Computed values

| crystal | case | method | remark | r(V-O) [Å] | r(V-Cl) [Å] | adsorbate–surface V–Si bond length [Å] | Δz above the uppermost heavy atom of the adsorbate-free surface [Å] |
|---|---|---|---|---|---|---|---|
| (2×1)-reconstructed Si(100) surface with each dimer atom capped by one H | V atom (in Cl2OV; bonded to O and 2 Cl, and to Si of the surface) of the adsorbed product of the step Si-H* + VOCl3 → Si-VOCl2* + HCl, at a coverage of 0.85/nm² | r2SCAN+rVV10 | the product may have lower forms | 1.57 | 2.15 | 2.48 | 2.1 |